Formula & Space group & Theory & Result \\
\hline
Y₃Sb₂Se & #71 & r2SCAN+rVV10 & nearest neighbours (Y–Se) 2.98 Å; nearest neighbours (Y–Sb) 3.03 Å \\
Pd₃Pt₇ & #12 & r2SCAN meta-GGA & formation energy -0.03 eV/atom \\